Within HSE06 on r2SCAN geometries (VASP), substitutional Si solute on the B site at a coherent (111) twin boundary in AsB [#216] (rotational twin, +1 charge state, energy zero at its bulk site on the lower-energy side of the polar interface) (remark: not checked against measurements; uncertain by about 0.005 eV from the potential step across the fault) is found to have a site energy at 1.1 Å from the fault center toward the anion face (hexagonal stacking) of -0.050 eV and an E<sub>site</sub> at d = 1.7 Å from the fault center (cation-face side, cubic layer) of -0.005 eV.
An O atom (bonded to 1 In and 2 Ga at 1.85 to 2.24 Å) in amorphous InGaZnO4 of low density (5.24 g/cm³) (defect-free, quenched sample 7) was studied in DFT (r2SCAN) (remark: such values missed their lab check; a learned potential made the glass), where its C_Q(¹⁷O) equals 5.08 MHz and its asymmetry parameter η of the electric field gradient tensor equals 0.49.
Within hybrid DFT (HSE06), a Fe<sub>Hf</sub> center in HfO<sub>4</sub>Zr [#7] (polar orthorhombic phase, Hf and Zr in alternate (001) planes, charge -1, spin 5/2, about C1 symmetry, nucleus: Fe with 6 O at 1.97 to 2.23 Å, part of the defect and with the most spin) (remark: transition-metal guests' couplings missed their lab check; the orbital term is left out, and may be large) is found to have a principal value of A(⁵⁷Fe) closest to zero of -20.7 MHz, a ⁵⁷Fe hyperfine coupling constant A<sub>2</sub> (principal values A<sub>1</sub>, A<sub>2</sub>, A<sub>3</sub> in order of magnitude) of -20.9 MHz, a largest-magnitude principal value of the ⁵⁷Fe hyperfine tensor of -21.1 MHz and a core polarisation contribution to the ⁵⁷Fe Fermi contact coupling of -30.1 MHz.
Within r2SCAN+rVV10, the layered Ruddlesden-Popper perovskite Sr<sub>2</sub>ZrO<sub>4</sub> ((001) film, +2% epitaxial strain, P42/ncm structure) (remark: not checked against measurements) is found to have an energy of the strained cell relative to the stress-free cell of 57.2 meV per formula unit and an average in-plane stress (tensile positive) of 4.2 GPa.
Within G0W0 from r2SCAN + r2SCAN+rVV10 relaxation energies, an Y<sub>W</sub> center in 2H-S<sub>2</sub>W [#194] (remark: a charge may not be stable; less sure for a partly filled d or f shell; a doubtful quasiparticle; not converged with the cell's size; not checked against measurements) is found to have a triple acceptor level (2-/3-) above E<sub>v</sub> of 1.63 eV.
Within PBEsol with a finer k-mesh on r2SCAN+rVV10 geometries, (0001)-oriented wurtzite ZnO between shorted (111)-oriented platinum electrodes (8-cation-layer film, fcc Pt electrodes strained to the film's lattice, monodomain, sharp interfaces) (remark: the same calculation in r2SCAN+rVV10 missed its lab check; carriers spilled into the film in r2SCAN+rVV10, so barriers and fields reflect a pinned band edge, not the interface; includes any change in the interface's bonding) is found to have a ΔΦ<sub>B</sub> for electrons (P away from electrode − P toward electrode) of -0.58 eV.
a rutile TiO<sub>2</sub> supercell (8 formula units) containing 1 interstitial H plus 1 Al substituting for Ti (most stable configuration considered, (110) epilayer with -2% biaxial strain, P1 symmetry, undistorted rutile axes ordered so that a ≤ b) was studied in DFT-PBEsol (remark: the same calculation in PBEsol on the r2SCAN+rVV10 structure missed its lab check), where its optical dielectric constant ε<sub>opt</sub> (E ∥ a) equals 6.23, its optical dielectric constant along the b axis equals 6.31 and its clamped-ion dielectric constant in the c direction equals 7.25.
A random atom in non-crystalline In–Ga–Zn oxide with [In]:[Ga]:[Zn] = 3:2:1 (pristine) was studied in LAK ΔSCF on r2SCAN geometries (remark: not checked against measurements; a learned potential made the glass), where its maximum ΔE<sub>B</sub>(In 3d) over 4 sites, referenced to the mean for In in the defect-free film equals 0.29 eV, its 1σ scatter in ΔE<sub>B</sub>(In 3d) over 4 sites equals 0.19 eV, its mean shift in O 1s core-electron binding energy (ΔCEBE) across 16 sites, measured from the oxygen average in the defect-free film equals -0.23 eV, its minimum ΔE<sub>B</sub>(O 1s) over 16 sites, referenced to the mean for O in the defect-free film equals -0.77 eV, its maximum ΔE<sub>B</sub>(O 1s) over 16 sites, referenced to the mean for O in the defect-free film equals 0.26 eV and its 1σ scatter in ΔE<sub>B</sub>(O 1s) over 16 sites equals 0.33 eV.
Within DFT-PBEsol, a 3-atom W cluster on CH<sub>3</sub>-terminated Si(111), with one CH<sub>3</sub> per top-layer Si atom (unreacted with the surface) (remark: the same calculation in r2SCAN+rVV10 missed its lab check; may include a change of the surface itself; rests on an intact structure that is metastable against reacting with the surface; the flat form isn't level) is found to have an energy of the heaped or upright form less the flat-lying form of -0.15 eV.
a free pair of neutral ruthenium and tellurium atoms (collision: head-on, energy: CM frame, electronic state: lowest found) was studied in scalar-relativistic r2SCAN (remark: not checked against measurements), where its minimum internuclear distance at a collision energy of 1000 eV equals 0.712 Å and its minimum internuclear distance at a collision energy of 3000 eV equals 0.513 Å.
the gas-phase DEA reaction ScH<sub>3</sub> + e⁻ → ScH<sub>2</sub>⁻ + H was studied in B2GP-PLYP-D3(BJ)//ωB97X-D3(BJ) (remark: not checked against measurements), where its thermodynamic threshold (T = 0 K) equals 2.30 eV.
Within ωB97M-V/SMD//B3LYP-D4, the Si-O hydrolysis step in acidic wet etching of SiO<sub>2</sub> (modeled by the Si(OSiH<sub>3</sub>)(OH)F-OSiH<sub>3</sub> cluster) with aqueous H<sub>3</sub>O⁺ (3 extra explicit H2O, [etchant] = 1 M, associative pathway) (remark: this method missed its lab check; probably too high, as the hydronium must stay beside the bond) is found to have a gas-phase electronic energy component of the Gibbs free energy of activation at 25 °C of 52.3 kJ/mol, a continuum solvation contribution to the Gibbs energy of activation at 25 °C of -43.1 kJ/mol, a zero-point vibrational energy (ZPVE) contribution to the Gibbs energy of activation at 25 °C of 8.2 kJ/mol, a thermal enthalpy contribution to the Gibbs free energy of activation at 25 °C of -9.1 kJ/mol and an entropic barrier −TΔS‡ at 25 °C of 74.8 kJ/mol.
Within harmonic transition-state theory on optB88-vdW//rev-vdW-DF2, the reaction Ru(tmm)(CO)2* → Ru(tmm)(CO)* + CO* on Ru(10-11) (tmm: trimethylenemethane) (remark: the same calculation in rev-vdW-DF2 missed its lab check on barriers) is found to have a log10(k<sub>1</sub>/s⁻¹), forward step, T = 200 °C of 11.0, a log10(k<sub>1</sub>/s⁻¹), forward step, T = 300 °C of 11.5, a log10(k<sub>1</sub>/s⁻¹), forward step, T = 400 °C of 11.9 and a lg(k<sub>rev</sub>/s⁻¹) at 300 °C, site-normalised, unit coverages of 8.1.
The (Vac<sub>O</sub>–Vac<sub>Al</sub>) defect complex in theta-Al<sub>2</sub>O<sub>3</sub> [#12] (charge 0, spin 1/2, on the Al site with 4 O at a mean 1.77 Å and the O site with 3 Al at a mean 1.83 Å, about Cs symmetry, nucleus: O with 4 Al at 1.81 to 2.03 Å, 2.61 Å from the atom with the most spin, mean of 2 alike) was studied in r2SCAN on HSE06 geometries, where its quadrupolar coupling constant χ of oxygen-17 equals -0.93 MHz and its spin density integrated over the atom's Voronoi cell equals 0.034 electrons.
La_Hf in the TiN(001)–m-HfO<sub>2</sub>(010)–TiN(001) capacitor stack (site 2.8 Å from the electrode's outer plane (interface 1), 7 O neighbours, 9.4×10¹³ /cm²) was studied in DFT-PBEsol (remark: one site in one model; only its sign was checked against measurements), where its electron barrier shift (positive for an increase in effective work function) equals 0.21 eV.
Within RPBE//rev-vdW-DF2, the reaction CH3CH2CH3* → CH3CH2CH2* + H* on Al/Ni-terminated NiAl(110) (remark: not checked against measurements) is found to have an energy of reaction with all species adsorbed separately of 1.05 eV.
The reaction CF3COOH → O2CCF3* + H* (opening one of the surface's Si-O bonds) on methylated amorphous SiO<sub>2</sub> with 2.8 Si-CH<sub>3</sub>/nm² and 1.4 OH/nm² (model of SiOCH) (1.45 nm² supercell, gas pressure 10 Pa) was studied in transition-state theory on ωB97M-V//r2SCAN+rVV10 (remark: r2SCAN+rVV10 missed its lab check on sticking probabilities; one patch of a glass that a learned potential made; the slab may have a lower form; with estimated vibrations), where its base-10 logarithm of the unimolecular rate constant from the adsorbed state in s⁻¹ at 250 °C equals -3.2.
Within PBEsol on HSE06 geometries, the (H<sub>i</sub>–B<sub>Si</sub>) defect complex in sinoite (N<sub>2</sub>OSi<sub>2</sub>) (charge -1, spin 1/2, about C1 symmetry, nucleus: N with 3 Si at 1.71 to 1.74 Å, 2.59 Å from the atom with the most spin) (remark: this charge is never the stable one) is found to have an isotropic part of the nitrogen-14 hyperfine tensor of 4.76 MHz, a ¹⁴N anisotropic hyperfine constant b (A∥ = a + 2b) of 1.79 MHz, a ¹⁴N nuclear quadrupole coupling constant of -2.09 MHz and a spin density integrated over the atom's Voronoi cell of 0.031 electrons.
Within RPBE//r2SCAN+rVV10, a neutral Ga atom on Si's site in otherwise bare Si(001)-2×1 surface with a full top layer of Ge atoms (surface supercell of 2.36 nm²) (remark: r2SCAN+rVV10 missed its lab check; may include the trapping of the dopant's carrier) is found to have an energy change on moving the atom from the ninth to the second layer of -0.31 eV, an energy of the atom in the third layer between the dimer rows relative to the ninth layer of -0.30 eV, a segregation energy from layer 9 to layer 3 (beneath a dimer row), negative if favorable of -0.31 eV, a segregation energy to the 4th atomic layer from the 9th, between the dimer rows (negative = energetically favored) of -0.21 eV, a segregation energy from layer 9 to layer 4 (beneath a dimer row), negative if favorable of -0.07 eV and an E(layer 6) − E(layer 9) of -0.05 eV.
A Si atom (bonded to 4 F, and to N of the surface) of intact adsorbed SiF4 on β-Si<sub>3</sub>N<sub>4</sub> (0001) facet functionalized with NH<sub>2</sub> at 6.0/nm² and NH at 6.0/nm² (surface coverage 0.67 nm⁻²) was studied in HSE06 ΔSCF on r2SCAN+rVV10 geometries (remark: its lab check passed, but had no case like this), where its Si 2p3/2 core-electron binding energy (CEBE) from the adsorbate-free substrate's vacuum level on a scale anchored to one measured line equals 107.80 eV and its Si 2p3/2 binding energy shift relative to the substrate peak equals 3.12 eV.
Within r2SCAN+rVV10, the reaction [C4H12NSi]* + Ru(tmm)(CO)3 → [C4H12NSi]Ru(tmm)(CO)2* + CO (Ru(tmm)(CO)3 = tricarbonyl(trimethylenemethane)ruthenium) at a full inhibitor layer of bis(dimethylamino)dimethylsilane (bound by SiMe2(NMe2)2 + H* → SiC4H12N* + C2H7N; 1.9 per nm²), less one molecule per cell, on model Ru native oxide: disordered RuO<sub>2</sub> overlayer on Ru(0001), 3.8 OH per nm² (supercell area of 1.57 nm²) (remark: an unconfirmed saddle; one patch of a glass that a learned potential made) is found to have a reacting Ru-N distance at the transition state of 3.76 Å and a reacting Ru-C distance at the transition state of 2.99 Å.
The etch reaction ScF3(s) + CH4(g) → ScF2(CH3)(g) + HF(g) of periodic bulk crystal of ScF<sub>3</sub> [Pm-3m] was studied in RPBE//r2SCAN+rVV10 (remark: only r2SCAN+rVV10 has a lab check's verdict), where its overall energy of reaction per atom etched equals 5.05 eV.
A Cr<sub>Ba</sub> center in tetragonal BaO<sub>3</sub>Ti [#99] was studied in G0W0 from r2SCAN + r2SCAN relaxation energies (remark: the perfect host is probably unstable at 0 K; less sure for a partly filled d or f shell; the host's gap is unsure; not converged with the cell's size; not checked against measurements), where its transition level (4+/3+) above E<sub>v</sub> equals 0.20 eV.
the gas-phase reaction ZrCl3(NEt2) → ZrCl3(NHEt) + C2H4 was studied in ωB97M-V//PBE0-D3(BJ) (remark: not checked against measurements), where its one-step enthalpy of the transition state relative to the reactants at 298 K equals 308.5 kJ/mol, its Δ‡G (one step, 298 K, 1 bar) equals 307 kJ/mol, its Δ‡G (one step, 500 K, 1 bar) equals 305 kJ/mol and its Δ‡G (one step, 700 K, 1 bar) equals 303 kJ/mol.
the aqueous conversion of [SbF(OH)2(H2O)] (seesaw, singlet) to [SbF(OH)2] (trigonal pyramidal, singlet) (water in the balanced reaction taken as liquid) was studied in r2SCAN-D4/SMD//B3LYP-D4 with no outer waters (remark: not checked against measurements), where its standard Gibbs energy difference (products − reactants) at 25 °C equals -5.8 kJ/mol.
A C<sub>Sr</sub> center in tausonite (O<sub>3</sub>SrTi) was studied in DFT (r2SCAN), where its C–O nearest-neighbour bond length for charge +2 equals 1.28 Å, its magnitude of the C displacement from its lattice site for defect charge +2 equals 1.68 Å, its C–O nearest-neighbour bond length for charge 0 equals 1.36 Å and its magnitude of the C displacement from its lattice site for defect charge 0 equals 1.11 Å.
Within hybrid DFT (HSE06), an O vacancy near the interface of amorphous Al2O3 on amorphous InGaZn4O7 (5.1 Å into the amorphous Al2O3 from interface 2, total charge +2, reaction: H in the O vacancy + H on a nearby anion → the vacancy + H2) (remark: one path at one site in one model; may include a change elsewhere in the stack; not checked against measurements) is found to have an activation barrier in the forward direction of 1.32 eV, a reverse reaction barrier of 1.12 eV and a reaction energy ΔE<sub>r</sub> (E<sub>FS</sub> − E<sub>IS</sub>) of 0.21 eV.
A C<sub>S</sub> center in 3R-MoS<sub>2</sub> [#160] (substitutional 3a site bonded to 3 Mo, mean bond length at the site 2.40 Å, atoms exchanged with the pure elemental phases) was studied in rev-vdW-DF2 with HSE06 band edges (remark: not checked against measurements), where its formation energy (E<sub>F</sub> = E<sub>g</sub>/2) equals 3.77 eV and its q minimizing the formation energy E<sub>f</sub>(q) at E<sub>F</sub> = E<sub>g</sub>/2 above the VBM equals 0.00 e.
the reaction IrH(PF3)4(g) + 5/2 [AlCl3]2(g) + 13 H2(g) → IrAl(s) + 4 AlF3(g) + 15 HCl(g) + 4 PH3(g) was studied in CCSD(T) with measured sublimation enthalpies and rev-vdW-DF2's formation energy of the solid, where its enthalpy of reaction at 298 K equals 9.27 eV.
a free-standing wurtzite (P6_3mc) AlN(10-10) slab with 5 cation layers (without adsorbed species) was studied in r2SCAN+rVV10 (remark: not checked against measurements), where its effective coordination number in cation layer 1 from the surface, averaged over both faces equals 3.4, its effective coordination number in cation layer 2 from the surface, averaged over both faces equals 4.0 and its effective coordination number in cation layer 3 from the surface, averaged over both faces equals 4.0.
Within LAK on r2SCAN geometries, an O atom (neighbours Ga at 1.81 Å (which has 3 O), Zn at 1.99 Å (5 O), Zn at 2.03 Å (3 O), Zn at 2.11 Å (4 O); 2.68 Å from the defect) at an O vacancy holding one H (charge 0; as H on metal; the missing O was bonded to 2 Ga and 1 Zn; nearest metals Zn at 1.6 Å, Ga at 1.8 Å, Zn at 3.0 Å, Ga at 3.0 Å and Zn at 3.4 Å) in amorphous oxide of Ga and Zn in the atomic ratio 1:2 (remark: a learned potential made the glass; this form is never the stable one in HSE06) is found to have a local s spin magnetization inside the PAW sphere of 0.004 electrons and a n<sub>p</sub>↑ − n<sub>p</sub>↓ within the atomic PAW sphere of 0.076 electrons.
The reaction SiMe3* → SiMe2* + Me* (further dissociation; following SiMe3(NMe2) → SiMe3* + NMe2*; the grafted Si is bonded to one Ir of the surface) on bare Ir(111) (1.02 nm² cell) was studied in transition-state theory on r2SCAN+rVV10 (remark: not checked against measurements), where its log k (base 10, s⁻¹) relative to the beginning of the reaction pathway, T = 100 °C equals 7.7, its log k (base 10, s⁻¹) relative to the beginning of the reaction pathway, T = 200 °C equals 8.6, its log k (base 10, s⁻¹) relative to the beginning of the reaction pathway, T = 300 °C equals 9.2 and its log k (base 10, s⁻¹) relative to the beginning of the reaction pathway, T = 400 °C equals 9.7.